{"compound": "SnMoO4", "space_group": "I41md", "system": "W substituting for Mo, 1 in 4", "method": "HSE12", "remark": "not the ground state", "net spin magnetisation per cell [Bohr magnetons]": 8, "maximum atom-resolved spin moment [Bohr magnetons]": 1.810}
{"compound": "MgH6Cu3O6Cl2", "space_group": "#164", "system": "neutral vacant O site, 36-atom supercell", "method": "r2SCAN", "net spin magnetisation per cell [Bohr magnetons]": 4, "maximum atom-resolved spin moment [Bohr magnetons]": 0.702}